{"formula": "Ag3Pt", "sg": "Pm-3m", "case": "shear strain of +2.4% between the [001] and [110] directions", "xc": "EAM (force field)", "energy relative to the unstrained cell [meV/atom]": 1.842, "shear stress [GPa]": 1.543}
{"formula": "AlKO2", "sg": "Pbca", "case": "-0.8% (001) biaxial strain", "xc": "PBEsol", "energy relative to the unstrained cell [meV/atom]": 0.558, "mean in-plane stress, positive in tension [GPa]": -0.791}
{"formula": "BiIn2Pd4SbZr4", "sg": "I-4", "case": "+1.5% (001) biaxial strain", "xc": "PBEsol", "energy relative to the unstrained cell [meV/atom]": 5.514, "mean in-plane stress, positive in tension [GPa]": 2.754}
{"formula": "ZrHfSe2Te2", "sg": "P2/m", "case": "+3% uniaxial strain along [100], other dimensions held", "xc": "vdW-DF3-opt1", "energy relative to the unstrained cell [meV/atom]": 2.519, "uniaxial stress, positive in tension [GPa]": 0.935}
{"formula": "S3Sc2", "sg": "Fddd", "case": "-1.2% (001) biaxial strain", "xc": "SevenNet-l3i5 (machine-learned potential)", "energy relative to the unstrained cell [meV/atom]": 2.173, "mean in-plane stress, positive in tension [GPa]": -1.373}
{"formula": "Co12Mo2TaW", "sg": "P-6m2", "case": "+2% biaxial (0001) strain at constant perpendicular cell length", "xc": "MACE-MPA-0 (machine-learned potential)", "energy relative to the unstrained cell [meV/atom]": 15.95, "mean in-plane stress, positive in tension [GPa]": 10.33}
{"formula": "CuNi4Pt4", "sg": "I4/mmm", "case": "+1.5% (110) biaxial strain", "xc": "EAM (force field)", "energy relative to the unstrained cell [meV/atom]": 2.402, "mean in-plane stress, positive in tension [GPa]": 2.013}
{"formula": "AgAu3Pd4V4", "sg": "C2", "case": "-0.5% (001) biaxial strain", "xc": "MACE-MPA-0 (machine-learned potential)", "energy relative to the unstrained cell [meV/atom]": 0.319, "mean in-plane stress, positive in tension [GPa]": -0.679}
{"formula": "GeSi5Sn6", "sg": "P3m1", "case": "+1.5% (11-20) biaxial strain", "xc": "PBEsol", "energy relative to the unstrained cell [meV/atom]": 3.405, "mean in-plane stress, positive in tension [GPa]": 1.658}
{"formula": "Co4Ni5Pt", "sg": "Amm2", "case": "shear strain of +1.8% between the [100] and [001] directions", "xc": "EAM (force field)", "energy relative to the unstrained cell [meV/atom]": 1.209, "shear stress [GPa]": 1.917}
{"formula": "Al9Cu2", "sg": "P2_1/c", "case": "shear strain of +6.75% between the [010] and [100] directions", "xc": "PBEsol", "remark": "doubtful", "energy relative to the unstrained cell [meV/atom]": 7.660}
{"formula": "AsCa", "sg": "P-62m", "case": "uniaxial strain ε = +0.5% along [0001]", "xc": "MACE-MPA-0 (machine-learned potential)", "energy relative to the unstrained cell [meV/atom]": 0.193, "uniaxial stress, positive in tension [GPa]": 0.462}
{"formula": "BaBi2HfO6", "sg": "R3", "case": "shear strain of +0.75% between the [0001] and [1-100] directions", "xc": "r2SCAN", "energy relative to the unstrained cell [meV/atom]": 0.055, "shear stress [GPa]": 0.145}
{"formula": "Ga5P3As2", "sg": "C2", "case": "+1.12% shear strain between [010] and [001]", "xc": "r2SCAN", "energy relative to the unstrained cell [meV/atom]": 0.569, "shear stress [GPa]": 0.763}
{"formula": "ordered Mg0.25Hg0.75Se0.75Te0.25", "sg": "P3m1", "case": "+1.5% (11-20) biaxial strain", "xc": "PET-MAD-S 1.6+D3(BJ) (machine-learned potential)", "energy relative to the unstrained cell [meV/atom]": 2.849, "mean in-plane stress, positive in tension [GPa]": 0.979}
{"formula": "TaAs", "sg": "I41md", "case": "+1.8% shear strain between [110] and [001]", "xc": "PET-OMAD-S (machine-learned potential)", "energy relative to the unstrained cell [meV/atom]": 1.534, "shear stress [GPa]": 1.594}
{"formula": "Br4CdNa2", "sg": "Cmmm", "case": "-2.25% strain along [001], no Poisson relaxation", "xc": "LDA", "energy relative to the unstrained cell [meV/atom]": 2.161, "uniaxial stress, positive in tension [GPa]": -1.090}
{"formula": "ordered Li2Si0.5Ge0.5S3", "sg": "Cm", "case": "-1.5% (001) biaxial strain", "xc": "PBEsol", "energy relative to the unstrained cell [meV/atom]": 2.199, "mean in-plane stress, positive in tension [GPa]": -1.090}
{"formula": "monoclinic Ag2CO3", "case": "+2% strain along [001], no Poisson relaxation", "xc": "r2SCAN", "energy relative to the unstrained cell [meV/atom]": 1.402, "uniaxial stress, positive in tension [GPa]": 2.183}
{"formula": "IrMo3PtRu", "sg": "Amm2", "case": "uniaxial strain ε = +1.2% along [001]", "xc": "r2SCAN", "remark": "doubtful", "energy relative to the unstrained cell [meV/atom]": 2.158}
{"formula": "Ruddlesden-Popper Sr2TiO4", "sg": "I4/mmm", "case": "+0.5% biaxial strain in the (001) plane", "xc": "CHGNet 0.3.0 (machine-learned potential)", "energy relative to the unstrained cell [meV/atom]": 0.444, "mean in-plane stress, positive in tension [GPa]": 0.992}
{"formula": "ZnAl2O4 spinel", "sg": "Fd-3m", "case": "+4.5% shear strain between [001] and [110]", "xc": "rigid-ion Morse (force field)", "energy relative to the unstrained cell [meV/atom]": 7.567, "shear stress [GPa]": 5.789}
{"formula": "Cs3Ag2I", "sg": "P4/mmm", "case": "+3% uniaxial strain along [100]", "xc": "MACE-MPA-0 (machine-learned potential)", "energy relative to the unstrained cell [meV/atom]": 2.101, "uniaxial stress, positive in tension [GPa]": 0.467}
{"formula": "CeInPt4", "sg": "F-43m", "case": "-1% (001) biaxial strain", "xc": "r2SCAN", "energy relative to the unstrained cell [meV/atom]": 2.689, "mean in-plane stress, positive in tension [GPa]": -2.376}